Simulation summary

Calculations on randomly placed V atoms on Al sites in vanadium trialuminide (space group I4/mmm) (D022 structure, 6.2 per 100 lattice sites, or 8% of the Al sites, begun with parallel moments) with r²SCAN on PBEsol geometries (remark: this functional tends to overestimate metals' moments) yield an electronic density of states at the Fermi energy, N(EF) of 0.31 states/(eV atom).

Calculations on a free-standing 0.43 nm thick (001) film of TiSi2 (space group Fddd) (with a the shortest axis and c the longest, 2 atomic layers) with PBEsol on rescaled r²SCAN geometries yield an electronic density of states at the Fermi energy, N(EF) of 0.916 states/(eV atom).

With PBEsol on rescaled r²SCAN geometries, we obtain for a free-standing 1.81 nm thick (111) film of Ta (space group Im-3m) (19 atomic layers) (remark: functionals differ widely on its moments) an electronic density of states at the Fermi energy, N(EF) of 1.42 states/(eV atom).

With RPBE on rescaled r²SCAN geometries, we obtain for a free-standing 0.48 nm diameter [100] nanowire of Mo-Al compound Mo3Al (space group Pm-3n) (modeled as a periodic Al2Mo4 cell of 6 atoms) an electronic density of states at the Fermi energy, N(EF) of 0.679 states/(eV atom).

With r²SCAN on PBEsol geometries, we obtain for randomly placed Si atoms on Rh sites in rhodium silicide Rh2Si (space group Pnma) (Rh-site fraction 9%, overall site fraction 6.2/100) (remark: the perfect host distorts too) an electronic density of states at the Fermi energy, N(EF) of 0.50 states/(eV atom).

Calculations on a free-standing 1.12 nm thick (100) film of platinum silicide (space group Pnma) (16 atomic layers, Si termination top and bottom, bulk-truncated d12(Si–Pt) = 0.96 Å) with PBEsol on rescaled r²SCAN geometries yield an electronic density of states at the Fermi energy, N(EF) of 0.200 states/(eV atom).

Calculations on a free-standing 0.85 nm thick (0001) film of ruthenium (space group P63/mmc) (4 ML thick) with PBEsol on rescaled r²SCAN geometries yield an electronic density of states at the Fermi energy, N(EF) of 1.26 states/(eV atom).

Calculations on a free-standing 1.72 nm diameter [001] nanowire of copper dialuminide (space group I4/mcm) (modeled as a periodic Al52Cu26 cell of 78 atoms) with DFT (r2SCAN) yield an electronic density of states at the Fermi energy, N(EF) of 0.407 states/(eV atom).

With LDA on PBEsol geometries, we obtain for randomly placed Ti vacancies in titanium carbide (space group Fm-3m) (Ti-site fraction 12%, overall site fraction 5.8/100) (remark: many defects may have changed form on relaxing; some light atoms bonded to each other) an electronic density of states at the Fermi energy, N(EF) of 0.29 states/(eV atom).

Calculations on a free-standing 1.51 nm diameter [110] nanowire of silver (space group Fm-3m) (periodic cell containing 30 atoms) with DFT (r2SCAN) yield an electronic density of states at the Fermi energy, N(EF) of 0.309 states/(eV atom).

Calculations on a free-standing 1.11 nm thick (111) film of iridium (space group Fm-3m) (5-atomic-layer slab, ordered N adsorption on the top side at a coverage of 7.8 × 10¹⁴ atoms/cm²) with DFT (r2SCAN) (remark: the adsorbed layer is unstable against desorbing as molecules) yield a Fermi-level DOS normalized per conductor atom of 1.17 states/(eV atom).

Calculations on randomly placed Si atoms on Rh sites in rhodium (space group Fm-3m) (2.9 for every 100 atomic sites of the perfect crystal) with r²SCAN on PBEsol geometries yield an electronic density of states at the Fermi energy, N(EF) of 1.1 states/(eV atom).

With PBEsol on rescaled r²SCAN geometries, we obtain for a free-standing 0.47 nm diameter [100] nanowire of ruthenium monosilicide (space group Pm-3m) (modeled as a periodic Ru2Si2 cell of 4 atoms) an electronic density of states at the Fermi energy, N(EF) of 1.15 states/(eV atom).

Calculations on a free-standing 3 nm thick (111) film of molybdenum (space group Im-3m) (33 ML thick) with PBEsol on rescaled r²SCAN geometries yield an electronic density of states at the Fermi energy, N(EF) of 0.693 states/(eV atom).

With DFT (r2SCAN), we obtain for a free-standing 0.63 nm thick (110) film of ruthenium aluminide (space group Pm-3m) (3-atomic-layer slab, ordered H adsorption on the top side at a coverage of 7.9 × 10¹⁴ atoms/cm²) (remark: magnetic here, unlike the bulk, perhaps spuriously; functionals differ widely on its moments) a Fermi-level DOS normalized per conductor atom of 0.632 states/(eV atom).

With RPBE on rescaled r²SCAN geometries, we obtain for a free-standing 0.61 nm diameter [2-1-10] nanowire of tantalum nitride (space group P-6m2) (modeled as a periodic Ta4N4 cell of 8 atoms) an electronic density of states at the Fermi energy, N(EF) of 0.371 states/(eV atom).

Calculations on a free-standing 0.45 nm thick (110) film of MoSi2 (space group I4/mmm) (2 atomic layers) with PBEsol + non-self-consistent spin-orbit coupling on rescaled r²SCAN geometries yield an electronic density of states at the Fermi energy, N(EF) of 0.655 states/(eV atom).

With r²SCAN on PBEsol geometries, we obtain for amorphous W2N (a-W2N) (generated by melt quenching) (remark: a learned potential made the glass) a D(EF) of 0.46 states/(eV atom) and an energy above the I41/amd crystal of 0.157 eV/atom.

With DFT (r2SCAN), we obtain for a free-standing 1.97 nm diameter [110] nanowire of NiSi2 (space group Fm-3m) (89 atoms per repeat, as Ni30Si59) an electronic density of states at the Fermi energy, N(EF) of 0.252 states/(eV atom).

Calculations on a free-standing 1.58 nm diameter [2-1-10] nanowire of molybdenum phosphide (space group P-6m2) (modeled as a periodic Mo22P22 cell of 44 atoms) with DFT (r2SCAN) (remark: magnetic here, unlike the bulk, perhaps spuriously; functionals differ widely on its moments) yield an electronic density of states at the Fermi energy, N(EF) of 0.559 states/(eV atom).

With PBEsol on rescaled r²SCAN geometries, we obtain for a free-standing 5.07 nm thick (111) film of aluminum (space group Fm-3m) (22 ML thick) an electronic density of states at the Fermi energy, N(EF) of 0.410 states/(eV atom).

With PBEsol on rescaled r²SCAN geometries, we obtain for a free-standing 0.59 nm diameter [111] nanowire of cobalt monosilicide (space group P213) (modeled as a periodic Co10Si10 cell of 20 atoms) (remark: a lower magnetic state may have been missed) an electronic density of states at the Fermi energy, N(EF) of 1.25 states/(eV atom).

Calculations on a free-standing 0.67 nm thick (110) film of tungsten (space group Im-3m) (3-atomic-layer slab, ordered F adsorption on the top side at a coverage of 7 × 10¹⁴ atoms/cm²) with RPBE on rescaled r²SCAN geometries yield a Fermi-level DOS normalized per conductor atom of 0.794 states/(eV atom).

Calculations on amorphous Ru80B20 (a-Ru80B20) (generated by melt quenching) with DFT (PBEsol) (remark: a learned potential made the glass) yield a D(EF) of 0.87 states/(eV atom).